At the r2SCAN+rVV10 level, t-KNbO$_{3}$(001) (space group P4mm) between VN(001) electrodes in short circuit (17 cation planes thick, ending in NbO2, rock-salt VN strained to fit the film, abrupt single-domain model, at the interface that the polarization points away from) (remark: not checked against measurements) shows an interfacial Nb–V contact density (Nb in the film, V in the electrode) of 25.4 per nm², a shortest Nb(film)–V(electrode) distance of 3.14 angstrom and an average length of interfacial contacts between Nb atoms of the film and V atoms of the electrode of 3.14 angstrom.